grain boundary diffusion of Ga along the Σ5 (310)[001] symmetric tilt grain boundary in fcc Cu by r2SCAN (remark: this method missed its lab check) -> vacancy-mediated migration barrier of substitutional Ga on Cu sites along [001], as an Ga–vacancy pair 0.63 eV, vacancy-mediated migration barrier of substitutional Ga on Cu sites along [1-30], as an Ga–vacancy pair 0.76 eV, energy barrier for Ga interstitial or interstitialcy migration along [001] 0.47 eV, energy barrier for Ga interstitial or interstitialcy migration along [1-30] 0.72 eV